Computed values

An O atom (bonded to 2 Ga and 1 Zn; 2.99 Å from the defect) at an O vacancy holding two H (charge 0; as two H on metals; the missing O was bonded to 1 In, 1 Ga and 1 Zn; nearest metals Zn at 2.1 Å, In at 2.1 Å, Zn at 2.7 Å, Ga at 3.0 Å and Ga at 3.1 Å) in amorphous InGaZnO4 (cooled at 3 K/ps) was studied in HSE06 on r2SCAN geometries (remark: such values missed their lab check; a learned potential made the glass), where its C_Q(¹⁷O) equals -5.18 MHz.
the polar Pca2₁ phase of ZrO₂ with 6.25 cat.% Ga and 6.25 cat.% Nb (at zero stress, single quasirandom Zr₂₈Ga₂Nb₂O₆₄ supercell without domain walls, tensor axes: 1 long axis, 3 along P (P = 0 in fluorite)) was studied in r2SCAN+rVV10 (remark: not checked against measurements), where its stiffness matrix element C44 equals 79 GPa, its stiffness matrix element C55 equals 75 GPa and its stiffness matrix element C66 equals 110 GPa.
Within r2SCAN+rVV10, AlMe2Cl adsorbed on β-Si3N4(0001) with 6.0 OH and 6.0 NH per nm² (coverage 0.67 per nm², intact) (remark: the surface is metastable, as it has a lower form; a bond of the surface opens) is found to have a deformation energy of the surface of 1.32 eV, a deformation energy of the adsorbate of 0.61 eV, an interaction energy between the deformed adsorbate and the deformed surface of -3.53 eV and a nonlocal dispersion contribution to the adsorption energy of -0.33 eV.
A Zn atom (bonded to 3 O at 1.89 to 2.07 Å and 1 F at 2.09 Å; bonded to the added F; 1.8 Å into the amorphous InGaZnO4 from the interface) at an O vacancy with added F (charge +1; 2.3 Å into the amorphous InGaZnO4 from the interface) in a stack of amorphous Al2O3 on amorphous InGaZnO4 was studied in HSE06 ΔSCF (remark: atoms' shifts narrowly missed their lab check; one small model of the interface), where its defect-induced shift in the Zn 2p binding energy of the same atom equals 0.66 eV.